First-principles data

ordered Cd₀.₂₅Zn₀.₇₅Te (P4̄m2), +1.6% biaxial strain in the (001) plane, other dimensions held
functional: CAM-B3LYP
calculated VBM–CBM gap: 4.20 eV

Mo₂Ti₃Si₂C₇ (R3m), -2.25% biaxial strain in the (0001) plane
functional: r²SCAN
relative change in the (0001) interplanar spacing: 1.747 %

Be₂Ge₂PBi₂As (P1)
functional: PET-OMat-S (machine-learned potential)
bulk modulus K: 56 GPa

PbHfSr₄O₈ (P2/m)
functional: GGA-PBEsol
electron band mass: 0.52 m₀